r²SCAN gives nickel disilicide (space group #225) (CaF2 prototype, tensile axis ∥ [111], all other σ_ij = 0) a transverse strain ε_⊥ orthogonal to [1-10] and the load under an applied tensile strain of 1% of -0.2 %, a transverse strain ε_⊥ orthogonal to [1-10] and the load under an applied tensile strain of 2.5% of -0.6 %, a transverse strain ε_⊥ orthogonal to [1-10] and the load under an applied tensile strain of 5% of -1.3 %, a transverse strain ε_⊥ orthogonal to [1-10] and the load under an applied tensile strain of 7.5% of -2.0 %, a transverse strain ε_⊥ orthogonal to [1-10] and the load under an applied tensile strain of 10% of -2.5 % and a transverse strain ε_⊥ orthogonal to [1-10] and the load under an applied tensile strain of 12.5% of -3.0 %.
r²SCAN gives ruthenium metal (space group #225) (tensile loading in the [210] direction, uniaxial stress state) a transverse strain ε_⊥ orthogonal to [001] and the load under an applied tensile strain of 1% of -0.1 %, a transverse strain ε_⊥ orthogonal to [001] and the load under an applied tensile strain of 2.5% of -0.3 % and a transverse strain ε_⊥ orthogonal to [001] and the load under an applied tensile strain of 5% of -0.7 %.
r²SCAN predicts that hafnium monocarbide (space group #225) (tensile loading in the [110] direction, uniaxial stress state) has a transverse strain ε_⊥ orthogonal to [001] and the load under an applied tensile strain of 1% of -0.2 %, a transverse strain ε_⊥ orthogonal to [001] and the load under an applied tensile strain of 2.5% of -0.6 %, a transverse strain ε_⊥ orthogonal to [001] and the load under an applied tensile strain of 5% of -0.9 %, a transverse strain ε_⊥ orthogonal to [001] and the load under an applied tensile strain of 7.5% of -1.3 %, a transverse strain ε_⊥ orthogonal to [001] and the load under an applied tensile strain of 10% of -1.6 % and a transverse strain ε_⊥ orthogonal to [001] and the load under an applied tensile strain of 12.5% of -1.8 %.
r²SCAN gives SnAu (space group #194) (NiAs-type, uniaxial tension along [0001], other stress components relaxed) a transverse strain ε_⊥ orthogonal to [2-1-10] and the load under an applied tensile strain of 10% of -3.7 %.
r²SCAN predicts that an ordered alloy with Ir substituting for 1 of 16 Mo atoms in molybdenum (space group #229) (Mo15Ir (Pm-3m), neutral cell, [100] uniaxial tension with lateral and shear stresses relaxed) has a transverse strain along [010] at 12.5% tensile strain of -3.7 %, a transverse strain along [010] at 13.8% tensile strain of -4.2 % and a transverse strain along [010] at 15% tensile strain of -4.8 %.
r²SCAN gives ruthenium monosilicide (space group #221) (tensile loading in the [210] direction, uniaxial stress state) (remark: past the first instability in r2SCAN) a transverse strain ε_⊥ orthogonal to [001] and the load under an applied tensile strain of 7.5% of -2.8 %, a transverse strain ε_⊥ orthogonal to [001] and the load under an applied tensile strain of 10% of -3.5 %, a transverse strain ε_⊥ orthogonal to [001] and the load under an applied tensile strain of 12.5% of -4.2 %, a transverse strain ε_⊥ orthogonal to [001] and the load under an applied tensile strain of 15% of -4.9 %, a transverse strain ε_⊥ orthogonal to [001] and the load under an applied tensile strain of 17.5% of -5.5 % and a transverse strain ε_⊥ orthogonal to [001] and the load under an applied tensile strain of 20% of -6.2 %.
r²SCAN gives NiAl (space group Pm-3m) (under a constant hydrostatic tension of 2 GPa, in tension along [100], other stresses relaxed, stress and strain counted from the hydrostatic state) (remark: past the first instability in r2SCAN) a transverse strain ε_⊥ orthogonal to [010] and the load under an applied tensile strain of 40% of -10.5 %, a transverse strain ε_⊥ orthogonal to [010] and the load under an applied tensile strain of 42.5% of -10.7 %, a transverse strain ε_⊥ orthogonal to [010] and the load under an applied tensile strain of 45% of -10.8 %, a transverse strain ε_⊥ orthogonal to [010] and the load under an applied tensile strain of 47.5% of -10.9 %, a transverse strain ε_⊥ orthogonal to [010] and the load under an applied tensile strain of 50% of -11.0 % and a transverse strain ε_⊥ orthogonal to [010] and the load under an applied tensile strain of 52.5% of -11.1 %.
r²SCAN predicts that an ordered alloy with C substituting for 1 of 8 In atoms in indium(III) phosphide (space group #216) (In7CP8 (R3m), uncharged cell, stretched in the [111] direction with all other strains free to relax) (remark: the cell distorts with no load, and only one orientation of that was followed) has a transverse strain ε_⊥ orthogonal to [1-10] and the load under an applied tensile strain of 1% of -0.2 %, a transverse strain ε_⊥ orthogonal to [1-10] and the load under an applied tensile strain of 2.5% of -0.6 %, a transverse strain ε_⊥ orthogonal to [1-10] and the load under an applied tensile strain of 5% of -1.0 %, a transverse strain ε_⊥ orthogonal to [1-10] and the load under an applied tensile strain of 7.5% of -1.4 %, a transverse strain ε_⊥ orthogonal to [1-10] and the load under an applied tensile strain of 10% of -1.6 % and a transverse strain ε_⊥ orthogonal to [1-10] and the load under an applied tensile strain of 12.5% of -1.9 %.
r²SCAN gives zinc(II) oxide (space group #186) (wurtzite phase, tensile loading in the [2-1-10] direction under 4 GPa constant confining pressure, remaining stresses relaxed, stress and strain measured from the hydrostatically compressed state) a transverse strain along [0001] at 1% tensile strain of -0.3 %, a transverse strain along [0001] at 2.5% tensile strain of -0.7 %, a transverse strain along [0001] at 5% tensile strain of -1.6 %, a transverse strain along [0001] at 7.5% tensile strain of -2.5 %, a transverse strain along [0001] at 10% tensile strain of -3.4 % and a transverse strain along [0001] at 12.5% tensile strain of -4.6 %.
r²SCAN predicts that an ordered alloy with B substituting for 1 of 8 N atoms in titanium mononitride (space group #225) (neutral Ti8N7B cell of symmetry Fm-3m, in tension along [100], other stresses relaxed) has a transverse strain along [010] at 1% tensile strain of -0.2 %, a transverse strain along [010] at 2.5% tensile strain of -0.4 %, a transverse strain along [010] at 5% tensile strain of -0.8 %, a transverse strain along [010] at 7.5% tensile strain of -1.2 %, a transverse strain along [010] at 10% tensile strain of -1.5 % and a transverse strain along [010] at 12.5% tensile strain of -1.8 %.
r²SCAN gives W (space group Pm-3n) (A15 structure, in tension along [100], other stresses relaxed) a transverse strain along [010] at 1% tensile strain of -0.2 %, a transverse strain along [010] at 2.5% tensile strain of -0.5 %, a transverse strain along [010] at 5% tensile strain of -0.9 %, a transverse strain along [010] at 7.5% tensile strain of -1.4 %, a transverse strain along [010] at 10% tensile strain of -1.8 % and a transverse strain along [010] at 12.5% tensile strain of -2.4 %.
r²SCAN predicts that aluminium phosphide (space group #216) (tensile loading in the [110] direction, uniaxial stress state) has a transverse strain ε_⊥ orthogonal to [001] and the load under an applied tensile strain of 30% of -0.3 %.
r²SCAN gives BeTe (space group F-43m) (in tension along [110], other stresses relaxed) a transverse strain along [001] at 1% tensile strain of -0.4 %, a transverse strain along [001] at 2.5% tensile strain of -0.9 %, a transverse strain along [001] at 5% tensile strain of -1.9 %, a transverse strain along [001] at 7.5% tensile strain of -3.0 %, a transverse strain along [001] at 10% tensile strain of -4.0 % and a transverse strain along [001] at 12.5% tensile strain of -5.1 %.
r²SCAN predicts that silicon carbide (space group #216) (constant hydrostatic P = 4 GPa, tension ∥ [100], other σ_ij relaxed, σ and ε referenced to the state under P alone) has a transverse strain along [010] at 15% tensile strain of -2.4 %, a transverse strain along [010] at 17.5% tensile strain of -2.5 %, a transverse strain along [010] at 20% tensile strain of -2.6 %, a transverse strain along [010] at 22.5% tensile strain of -2.6 %, a transverse strain along [010] at 25% tensile strain of -2.5 % and a transverse strain along [010] at 27.5% tensile strain of -2.4 %.
r²SCAN gives potassium tantalum oxide (space group #221) (cubic perovskite, uniaxial tensile stress along [110], all other stress components zero) (remark: run without spin, though a magnetic state lies lower at the highest stress; past the first instability in r2SCAN) a transverse strain along [001] at 1% tensile strain of -0.1 %, a transverse strain along [001] at 2.5% tensile strain of -0.3 %, a transverse strain along [001] at 5% tensile strain of -0.5 %, a transverse strain along [001] at 7.5% tensile strain of -0.8 %, a transverse strain along [001] at 10% tensile strain of -1.0 % and a transverse strain along [001] at 12.5% tensile strain of -1.2 %.
r²SCAN predicts that palladium (space group #225) (tensile loading in the [111] direction, uniaxial stress state) (remark: a lower, probably false magnetic state was set aside; past the first instability in r2SCAN) has a transverse strain along [1-10] at 22.5% tensile strain of -3.8 %, a transverse strain along [1-10] at 25% tensile strain of -4.0 %, a transverse strain along [1-10] at 27.5% tensile strain of -4.1 %, a transverse strain along [1-10] at 30% tensile strain of -4.2 %, a transverse strain along [1-10] at 32.5% tensile strain of -4.3 % and a transverse strain along [1-10] at 35% tensile strain of -4.4 %.
r²SCAN predicts that iron monoaluminide (space group #221) (tensile loading in the [111] direction, uniaxial stress state) (remark: a lower, probably false magnetic state was set aside; run without spin, though a magnetic state lies lower at the highest stress) has a transverse strain ε_⊥ orthogonal to [1-10] and the load under an applied tensile strain of 15% of -2.8 %.
r²SCAN gives boron arsenide (space group #216) (uniaxial tension along [111] superimposed on a constant hydrostatic tensile stress of 2 GPa, other stress components relaxed, stress and strain relative to the hydrostatic state) a transverse strain ε_⊥ orthogonal to [1-10] and the load under an applied tensile strain of 14.1% of -0.5 %, a transverse strain ε_⊥ orthogonal to [1-10] and the load under an applied tensile strain of 15% of -0.5 %, a transverse strain ε_⊥ orthogonal to [1-10] and the load under an applied tensile strain of 16.2% of -0.6 % and a transverse strain ε_⊥ orthogonal to [1-10] and the load under an applied tensile strain of 17.5% of -0.6 %.
r²SCAN predicts that an ordered alloy with Mn substituting for 1 of 8 Ga atoms in gallium(III) arsenide (space group #216) (Ga7MnAs8 (F-43m), uncharged cell, stretched in the [111] direction with all other strains free to relax) has a transverse strain ε_⊥ orthogonal to [1-10] and the load under an applied tensile strain of 15% of -2.2 %, a transverse strain ε_⊥ orthogonal to [1-10] and the load under an applied tensile strain of 16.6% of -2.3 %, a transverse strain ε_⊥ orthogonal to [1-10] and the load under an applied tensile strain of 17.5% of -2.2 %, a transverse strain ε_⊥ orthogonal to [1-10] and the load under an applied tensile strain of 18.8% of -2.2 % and a transverse strain ε_⊥ orthogonal to [1-10] and the load under an applied tensile strain of 20% of -2.2 %.
r²SCAN gives diplatinum silicide (space group #139) (tensile loading in the [001] direction, uniaxial stress state) (remark: past the first instability in r2SCAN) a transverse strain along [100] at 47.5% tensile strain of -7.3 %.
r²SCAN gives scandium trialuminide (space group #221) (L1₂ structure, uniaxial-stress compression along [111]) (remark: past the first instability in r2SCAN) an ε_trans along [1-10] at ε_axial = −14% of 4.2 %, an ε_trans along [1-10] at ε_axial = −16% of 5.6 %, an ε_trans along [1-10] at ε_axial = −18% of 7.4 %, an ε_trans along [1-10] at ε_axial = −19% of 8.2 %, an ε_trans along [1-10] at ε_axial = −20% of 9.3 % and an ε_trans along [1-10] at ε_axial = −22% of 13.1 %.
r²SCAN predicts that titanium aluminide (space group #123) (L1_0, uniaxial tensile stress along [110] with the remaining stress components relaxed to zero) has a transverse strain ε_⊥ orthogonal to [001] and the load under an applied tensile strain of 1% of -0.1 %, a transverse strain ε_⊥ orthogonal to [001] and the load under an applied tensile strain of 2.5% of -0.3 % and a transverse strain ε_⊥ orthogonal to [001] and the load under an applied tensile strain of 5% of -0.6 %.
r²SCAN gives SnO2 (space group P42/mnm) (rutile-type structure, in tension along [110], other stresses relaxed) (remark: past the first instability in r2SCAN) a transverse strain ε_⊥ orthogonal to [001] and the load under an applied tensile strain of 10% of 1.3 %, a transverse strain ε_⊥ orthogonal to [001] and the load under an applied tensile strain of 12.5% of 1.7 %, a transverse strain ε_⊥ orthogonal to [001] and the load under an applied tensile strain of 15% of 2.1 %, a transverse strain ε_⊥ orthogonal to [001] and the load under an applied tensile strain of 17.5% of 2.6 % and a transverse strain ε_⊥ orthogonal to [001] and the load under an applied tensile strain of 20% of 3.0 %.
r²SCAN predicts that disilicon dinitride oxide (space group #36) (sinoite-type, axes ordered c < b < a, [100] uniaxial tension, transverse and shear stresses relaxed) (remark: past the first instability in r2SCAN) has a transverse strain along [010] at 30% tensile strain of -10.1 %, a transverse strain along [010] at 31.7% tensile strain of -11.1 %, a transverse strain along [010] at 32.5% tensile strain of -12.1 % and a transverse strain along [010] at 33.1% tensile strain of -13.1 %.